{"formula": "anatase TiO2(101) fluorinated to 5.2 terminal and 5.2 bridging F per nm²", "case": "Cl atom (in Cl2MoO2; bonded to Mo; one of 2 alike) of reacted MoO2Cl2 (turned into Cl2FMoO2 (with F from the slab, on F and Ti)), adsorbate coverage of 0.86 per nm²", "xc": "r2SCAN+rVV10", "remark": "other products may be lower", "r(Cl-Mo) [Å]": 2.26, "height along the surface normal, measured from the adsorbate-free slab's topmost heavy atom [Å]": 1.2}